DFT results

* Ni12AlSb3 (P4/mmm), on the lattice of Ni12AlAs3: PBEsol bulk modulus 296 GPa
* NbFe2Al (P4/mmm): PET-OMat-S (machine-learned potential) bulk modulus 195 GPa
* PNO (I212121): PBEsol bulk modulus 49 GPa; vs measured: PNO (cristobalite-type, I-42d): bulk modulus = 59.8 GPa (single crystal, 298 K, fourth-order Birch-Murnaghan fit to 55 GPa, single-crystal X-ray diffraction)
* Hf4Mn (I4/m), on the lattice of Ta4Mn: r²SCAN bulk modulus 204 GPa
* orthorhombic Mg2WO5 (magnesium tungsten oxide) (Cmcm, orthorhombic): PET-OMat-S (machine-learned potential) bulk modulus 122 GPa
* tetragonal MnCoZrSi2 (manganese cobalt zirconium silicide) (I-4m2, tetragonal): LDA (remark: doubtful) bulk modulus 203 GPa
* tetragonal In2GaBP4 (I-42m, tetragonal): PET-OMAD-S (machine-learned potential) bulk modulus 83 GPa
* tetragonal YSb2O4Cl (P4/mmm, tetragonal): PBEsol bulk modulus 87 GPa
* tetragonal MgCo2AsP (I4mm, tetragonal): MACE-MPA-0 (machine-learned potential) bulk modulus 121 GPa
* orthorhombic Nb3Co4Ge4 (niobium cobalt germanide) (Immm, orthorhombic), in the unit cell of Hf3Co4Ge4: PBEsol bulk modulus 167 GPa
* cubic TiP (titanium phosphide) (Fm-3m, cubic): PBEsol bulk modulus 149 GPa
* Ba2CoNaN (P4/mmm): r²SCAN bulk modulus 44 GPa
* hexagonal PtCu15 intermetallic (P-6m2, hexagonal): EAM (force field) bulk modulus 121 GPa
* trigonal Ni5AgIn9 intermetallic (P31m, trigonal): MACE-MPA-0 (machine-learned potential) bulk modulus 83 GPa
* CaMg6La (P-6m2): PBEsol bulk modulus 33 GPa
* tetragonal Ti8Fe3Ag intermetallic (P4/mmm, tetragonal): r²SCAN bulk modulus 147 GPa
* tetragonal RuAuCd2In2 intermetallic (P4/mmm, tetragonal): PBEsol bulk modulus 86 GPa
* tetragonal Hf2RuNiBi2 intermetallic (I-42d, tetragonal): SevenNet-0 (machine-learned potential) bulk modulus 125 GPa
* triclinic ordered ZrTe0.5Se0.5 (P-1, triclinic): PET-OMat-S (machine-learned potential) bulk modulus 98 GPa
* rhombohedral Li3SbSSe3 (R3m, rhombohedral): PBEsol bulk modulus 8 GPa
* Zn2PtSn (Cmc21): MACE-MPA-0 (machine-learned potential) bulk modulus 81 GPa
* cubic Xe (Fm-3m, cubic): rVV10 bulk modulus 6 GPa; vs measured: Xe (solid, Fm-3m): bulk modulus = 3.6 GPa (low-temperature solid)
* monoclinic Ti2MoSiGe5 (C2, monoclinic): PET-OMAD-S (machine-learned potential) bulk modulus 138 GPa
* V3WC4 (P4/mmm): GFN1-xTB (tight binding) bulk modulus 276 GPa